DFT results

formula  symmetry  case  theory  remark  result
Li4Zn4AsP3  P-43m  -  DFT-LDA  -  ρ 4.214 g/cc; avg. NN distance r_NN 2.437 Å; unit cell dimension a 5.648 Å; mean P–neighbor distance (8 nearest neighbors) 2.435 Å; mean As–neighbor distance (8 nearest neighbors) 2.476 Å
GeSb2Te4  R-3m  neutral Ge-on-Te antisite (next to 3 Sb and 3 Te), 28-atom cell, from the pure elements  DFT-LDA  doubtful: it includes the strain energy of another functional's geometry  formation enthalpy 0.20 eV
hafnium silicon telluride (HfSiTe)  P4/nmm  -  optB88-vdW  -  average DOS within approximately ±0.4 eV of the Fermi level 0.232 states/eV per atom
K2BrCl  P4/mmm  -  GW (G₀W₀@PBE)  -  calculated E_g 7.02 eV
Si3CGe2  I-4m2  (1 0 0) surface, film 3.6 angstroms in thickness  DFT (PBEsol)  -  electron affinity χ 4.23 eV
Zn4SeS2Te  Amm2  -  DFT (PBEsol)  -  effective mass of electrons 0.12 m_e
LiAgF4  P21/c  (0 0 1) surface, film 12.1 angstroms in thickness  r2SCAN+SOC  doubtful: it includes the strain energy of another functional's geometry  specific surface energy 0.22 J/m2
SrAl2Si2  P-3m1  -  r2SCAN meta-GGA  -  average DOS within approximately ±0.4 eV of the Fermi level 0.104 states/eV per atom